Computed values

## originally adsorbate-free Ge(100) with buckled dimer rows in p(2×2) order, with 15.6 F nm⁻² added by adsorption, 1.28 nm² slab cell
RPBE//r2SCAN+rVV10 results
remark: a rebuilt layer, which a real surface needn't reach; r2SCAN+rVV10 missed its lab check on level shifts
E_vac(modified) − E_vac(unmodified), each relative to the potential deep in the slab: 2.56 eV

## amorphous InGaZnO4, O atom (neighbours Zn at 1.88 Å (which has 4 O), Zn at 1.98 Å (3 O), Zn at 2.04 Å (4 O), In at 2.49 Å (6 O); 2.61 Å from the defect) at an O vacancy holding one H (charge +1; as H on metal; the missing O was bonded to 1 In and 3 Zn; nearest metals Zn at 1.8 Å, Zn at 2.0 Å, In at 2.2 Å, Zn at 2.6 Å and Ga at 3.3 Å)
HSE06 ΔSCF on r2SCAN geometries results
remark: not checked against measurements; a learned potential made the glass; without the cell's charged background, about 0.2 eV higher per unit of positive charge
O 1s chemical shift in binding energy, referenced to the average of all O sites in the defect-free film: -0.23 eV

## an isolated pair of neutral Lu and Au atoms, lowest electronic state found, the interaction energy over the bare nuclei's repulsion
scalar-relativistic r2SCAN results
remark: not checked against measurements
screening function at r = 1 Å: 0.00359
screening function at r = 1.1 Å: 0.00243
screening function at r = 1.2 Å: 0.00165
screening function at r = 1.3 Å: 0.00113
screening function at r = 1.4 Å: 0.000765
screening function at r = 1.5 Å: 0.000510

## the aqueous cleavage of the Si-N bond of Si(CH2SiH3)(OH)2-NHSiH3 (a cluster model of SiCN) by F⁻, 3 further explicit waters, etchant at 1 mol/L, associative path
ωB97M-V/SMD//B3LYP-D4 results
remark: this method missed its lab check; ωB97M-V's Si-N barriers are far below those from measured etch rates
ΔG‡ at 25 °C (maximum rise in G from the reactants or any prior minimum): 80.5 kJ/mol
log10 k (Eyring, per bond, k in s⁻¹, 25 °C, 1 M etchant): -1.3
log_10 of the second-order transition-state theory rate constant per bond in M⁻¹ s⁻¹ (25 °C, dilute limit): -1.3